{"formula": "CdHgSe2", "sg": "P4/mmm", "xc": "r²SCAN", "remark": "doubtful", "mixing energy relative to CdSe and HgSe in the Fm-3m structure [meV atom⁻¹]": 6.316}